Simulation summary

tetragonal PbSrSSe [P4/mmm, tetragonal] | r²SCAN | lowest zone-center optical phonon frequency (negative if imaginary): -61.89 1/cm